| Compound | Symmetry | System | Functional | Remark | Average B–O bond length over 2 bonds to the defect B [Å] |
|---|---|---|---|---|---|
| alpha-quartz silicon(IV) oxide | P3221 | boron-potassium pair (B_Si–K_i), C1 geometry, q = 0 | PBEsol at r²SCAN's lattice | the structure may be metastable in r2SCAN | 1.437 |